We ran r²SCAN+D3(BJ) on an isolated sheet of Sb4S3Se3 (space group #26) (thickness 1 layer) (remark: doubtful) and found that its EA is 4.29 eV.
When the (010) surface of Ba2ZnSn (space group P21/m) (12.0 Å film) is calculated with HISS, the EA is 2.45 eV.
When Sr4HgPb2(11-20) surface (space group #166) (8.5 Å slab) is calculated with DFT (r2SCAN), the EA is 2.92 eV.
We ran hybrid DFT (HSE06) on BeZn3Se4(11-20) surface (space group #160) (9.7 Å slab) and found that its EA is 3.25 eV.
When cubic barium fluoride(110) surface (space group #225) (4.3 Å slab) is calculated with DFT (PBEsol), the EA is 0.92 eV.
We ran DFT (PBEsol) on the (001) surface of Ra2GeO4 (space group I4/mmm) (20.0 Å film) and found that its EA is 0.97 eV.
We ran DFT (PBEsol) on the (100) surface of CaMnOS (space group Cmc21) (9.4 Å film) (remark: not the ground state) and found that its EA is 3.10 eV.
We ran DFT (LDA) on the (100) surface of Cd4AsSe2I (space group I-42m) (9.3 Å film) and found that its EA is 4.23 eV.
When NaLiTe(100) surface (space group #129) (11.2 Å slab) is calculated with sX-LDA, the EA is 2.93 eV.
We ran DFT (LDA) on the (010) surface of Cd3S2Te (space group Imm2) (12.8 Å film) and found that its EA is 4.60 eV.
When Pb3SeTe2(100) surface (space group #59) (4.5 Å slab) is calculated with hybrid DFT (HSE06), the EA is 3.27 eV.
When CdZn4SSe4(100) surface (space group #119) (4.0 Å slab) is calculated with hybrid DFT (HSE06), the EA is 3.14 eV.
We ran r²SCAN+D3(BJ) on the (010) surface of InAl2Sb3 (space group Cc) (20.0 Å film) and found that its EA is 3.95 eV.
We ran r²SCAN+D3(BJ)+SOC on SnGe2(001) surface (space group #141) (film thickness: 18.0 Å, termination: H) and found that its EA is 4.26 eV.
When a W_Mo^0 center (site 1 of 2) in a sheet of W3Mo2S10 (30 atoms per supercell) is calculated with r²SCAN+rVV10, the EA is 4.14 eV.
When the (11-20) surface of Hg3ZnSe2Te2 (space group R3m) (4.4 Å film) is calculated with GAM, the EA is 3.77 eV.